Calculated properties

C4GePb3 (#160) by GGA-PBEsol → density of states within about 0.2 eV of the Fermi energy 0.165 states/eV per atom
Se2V, nanosheet, using the TaSe2 cell parameters by GGA-PBE (remark: doubtful) → density of states within about 0.2 eV of the Fermi energy 0.469 states/eV per atom, spin polarization near the Fermi level 71.56 %
Si2TaTi (#71), biaxial ε_∥ = +2%, (010) plane by GGA-PBE → density of states within about 0.2 eV of the Fermi energy 0.540 states/eV per atom, mean carrier speed at the Fermi energy 5.265 10⁵ m/s, total energy per atom referenced to zero strain 12.67 meV/atom, average of the two in-plane principal stresses (tension taken as positive) 6.247 GPa
HfSe6TaV (#156), biaxial ε_∥ = -1.5%, (0001) plane by optB88-vdW → density of states within about 0.2 eV of the Fermi energy 0.450 states/eV per atom, spin polarization near the Fermi level 29.74 %, maximum local spin moment 1.179 μ_B
HfSe3SnTe (#8), +3% biaxial strain in (100), no Poisson relaxation by LDA → density of states within about 0.2 eV of the Fermi energy 0.385 states/eV per atom
C2MoV (#51), biaxial ε_∥ = +1%, (010) plane by GGA-PBE → density of states within about 0.2 eV of the Fermi energy 0.625 states/eV per atom, total energy per atom referenced to zero strain 4.209 meV/atom, average of the two in-plane principal stresses (tension taken as positive) 6.756 GPa
VMo2Si6 (Fmmm) by WC → density of states within about 0.2 eV of the Fermi energy 0.353 states/eV per atom
HfSSe3W (#156) by r²SCAN → density of states within about 0.2 eV of the Fermi energy 0.209 states/eV per atom
Al3NiRu2 (#65), biaxial ε_∥ = -1.5%, (001) plane by GGA-PBEsol (remark: doubtful: the average over energy may be far from the value at the Fermi level itself, and can even change the other way) → density of states within about 0.2 eV of the Fermi energy 0.242 states/eV per atom
MoNb3Ru4 (#47), at 10 GPa by LAK → density of states within about 0.2 eV of the Fermi energy 1.039 states/eV per atom
Ti2SiGe (Pmma), +2% biaxial strain in the (010) plane, other dimensions held by WC → density of states within about 0.2 eV of the Fermi energy 0.556 states/eV per atom
Sr2Ti2Ir4Ga (C2/m) by GGA-PBE → density of states within about 0.2 eV of the Fermi energy 0.599 states/eV per atom
CGe2K2S (#156) by LDA → density of states within about 0.2 eV of the Fermi energy 0.596 states/eV per atom
D023 Al3Zr (#139) by GGA-PBEsol → density of states within about 0.2 eV of the Fermi energy 0.269 states/eV per atom
Ni2PdSb4Zn (#10), biaxial ε_∥ = -3%, (100) plane by GGA-PBE → density of states within about 0.2 eV of the Fermi energy 0.409 states/eV per atom, total energy per atom referenced to zero strain 18.54 meV/atom, average of the two in-plane principal stresses (tension taken as positive) -4.922 GPa
CuRh (#65) by revTPSS → density of states within about 0.2 eV of the Fermi energy 1.254 states/eV per atom, mean carrier speed at the Fermi energy 3.497 10⁵ m/s
AgLiO (#123) by revPBE → density of states within about 0.2 eV of the Fermi energy 0.105 states/eV per atom
rock-salt NSc (#225), using the HfN cell parameters by GGA-PBEsol → density of states within about 0.2 eV of the Fermi energy 0.029 states/eV per atom
β-Cl3Ti by PBE+D3(BJ) (remark: doubtful) → density of states within about 0.2 eV of the Fermi energy 0.587 states/eV per atom, spin polarization near the Fermi level 65.93 %
NbO4Ru (#65) by GGA-PBE → density of states within about 0.2 eV of the Fermi energy 0.569 states/eV per atom, spin polarization near the Fermi level -44.61 %, maximum local spin moment 0.796 μ_B
Ge2SnV (#25), using the SnSiGe2 cell parameters by GGA-PBE → density of states within about 0.2 eV of the Fermi energy 0.946 states/eV per atom, mean carrier speed at the Fermi energy 1.943 10⁵ m/s, spin polarization near the Fermi level 51.80 %, maximum local spin moment 1.091 μ_B
Fe2SbTe (#187), +1.6% [0001] uniaxial strain by LDA → density of states within about 0.2 eV of the Fermi energy 0.881 states/eV per atom, mean carrier speed at the Fermi energy 3.144 10⁵ m/s, spin polarization near the Fermi level -23.99 %, maximum local spin moment 1.194 μ_B
Ir by r²SCAN → density of states within about 0.2 eV of the Fermi energy 0.882 states/eV per atom, mean carrier speed at the Fermi energy 8.176 10⁵ m/s, shear modulus (VRH average) 237.3 GPa, polycrystalline Young's modulus (Hill) 589.0 GPa, elastic constant C11 631.9 GPa, elastic constant C12 253.2 GPa; vs measured: shear modulus = 210 GPa (fcc, 298 K, annealed), Young's modulus = 528 GPa (fcc, 293 K), C11 = 590 GPa (fcc), C12 = 242 GPa (single crystal, 300 K)
AlGaNiRu (#99), biaxial ε_∥ = -1%, (001) plane by LDA → density of states within about 0.2 eV of the Fermi energy 0.345 states/eV per atom, mean carrier speed at the Fermi energy 5.422 10⁵ m/s, total energy per atom referenced to zero strain 2.778 meV/atom, average of the two in-plane principal stresses (tension taken as positive) -3.410 GPa
NbO4Ti (#119), +3.6% biaxial strain in (001), no Poisson relaxation by RPBE → density of states within about 0.2 eV of the Fermi energy 0.563 states/eV per atom, spin polarization near the Fermi level 79.18 %, maximum local spin moment 0.523 μ_B
NbSi4Zr (#22), at 2.5 GPa by LDA → density of states within about 0.2 eV of the Fermi energy 0.224 states/eV per atom
Sn2SbVO6 (Pmm2), on the lattice of Pb2SbVO6 by SCAN → density of states within about 0.2 eV of the Fermi energy 0.157 states/eV per atom, spin polarization near the Fermi level 66.96 %, maximum local spin moment 1.202 μ_B
MnP-type PW (#62), +0.5% [100] uniaxial strain by GGA-PBE → density of states within about 0.2 eV of the Fermi energy 0.421 states/eV per atom, total energy per atom referenced to zero strain 0.274 meV/atom, tension-positive uniaxial stress 1.140 GPa
BGaSb2 (#160) by GGA-PBE (remark: doubtful) → density of states within about 0.2 eV of the Fermi energy 0.056 states/eV per atom
Nb by GGA-PBEsol → density of states within about 0.2 eV of the Fermi energy 1.473 states/eV per atom, mean carrier speed at the Fermi energy 5.758 10⁵ m/s
NbO6Sr2Zr (#123), at 12 GPa by GGA-PBEsol → density of states within about 0.2 eV of the Fermi energy 0.192 states/eV per atom
ε-Ag3Sn (#59), biaxial ε_∥ = +2.4%, (001) plane by LAK (remark: doubtful: the k-mesh, or the interpolation on it, may be too coarse) → density of states within about 0.2 eV of the Fermi energy 0.228 states/eV per atom